Calculated properties

The band of the O-H stretch of OH bonded to B (one mode per cell) at the reacting site after the step B-O-H* + Hf(NMe2)4 → B-O-Hf(NMe2)3* + HNMe2 (earlier: BCl3 binds at O-H and loses Cl as HCl, then H2O replaces the grafted group's Cl with OH, releasing HCl (twice)) on α-cristobalite SiO$_{2}$(101) slab bearing 4.9 single silanols (≡Si-OH) per square nanometer of surface (computational cell 1.6 nm² in area) was studied in rev-vdW-DF2 (remark: such values missed their lab check in r2SCAN+rVV10; the product may have lower forms), where its band position (harmonic approximation) equals 3680 cm^-1.